Calculated properties

[r2SCAN] Mg2Pt3As (R-3m): formation energy = -0.65 eV/atom
[r2SCAN] Fe5Ni6Ir (No. 71): formation energy = -0.11 eV/atom